| formula | case | theory | remark | result |
|---|---|---|---|---|
| Ccce AuSn4(001) deposited on Pnma Co2Si(100) | - | r2SCAN+rVV10 | - | work of separation 3.13 J m⁻²; smallest cross-interface atomic separation 2.47 angstrom; contact potential difference (CPD) 0.26 eV |
| Pd(001) on Si3N4(0001) (β-silicon nitride structure) | - | r2SCAN+rVV10 | this method failed its lab check | work of separation 2.29 J m⁻²; work of adhesion (limited to the metal's work of cohesion) 2.29 J m⁻²; contact angle 85 degrees |
| Al0.25Ga0.75Sb/In0.0625Ga0.9375Sb on GaSb(001) | - | HSE06 + spin-orbit coupling | - | E_c(In0.0625Ga0.9375Sb) - E_c(Al0.25Ga0.75Sb) -0.246 eV; E_v(Al0.25Ga0.75Sb) - E_v(In0.0625Ga0.9375Sb) -0.134 eV; calculated energy gap of Al0.25Ga0.75Sb 0.880 eV; calculated energy gap of In0.0625Ga0.9375Sb 0.499 eV |
| R3m InGaZnO4(11-20) on I4mm Pb2ZrTiO6(110) [perovskite (100)] | - | r2SCAN+rVV10 | - | work of separation 1.99 J m⁻²; smallest cross-interface atomic separation 1.98 angstrom; interface dipole barrier 0.52 eV |
| Cu as an interstitial at the interface of C54-TiSi2(111) on Si(001) | 1.12×10¹⁴ per cm² | r²SCAN | another sort of site lies lower; an idealized interface; this method failed its lab check | segregation energy relative to bulk silicon -1.68 eV; impurity segregation energy at the interface with respect to bulk TiSi2 (C54) -1.71 eV; energy cost of moving the dopant from bulk silicon into bulk C54-phase TiSi2 0.02 eV; electron Schottky barrier height shift, doped minus undoped 0.09 eV |
| film of Fm-3m Mg2Si(110) on P42/mnm MnF2(110) | - | r2SCAN+rVV10 with HSE06 band edges | - | E_v(Mg2Si) - E_v(MnF2) 2.57 eV; E_c(Mg2Si) - E_c(MnF2) -1.71 eV |
| antimony impurity on the arsenic site at the Al(001)/GaAs(001) interface, arsenic-terminated | areal density 1.56 × 10¹⁴ cm⁻² | r²SCAN | an idealized interface; this method failed its lab check on Si and Ge | Schottky barrier height for electrons 0.47 eV; valence-band Schottky barrier 0.49 eV |
| Ni2Si on top of Si(110), with segregated Pt | - | r2SCAN with HSE06 band edges | this method failed its lab check | n-type barrier height 0.71 eV; p-type barrier height 0.40 eV |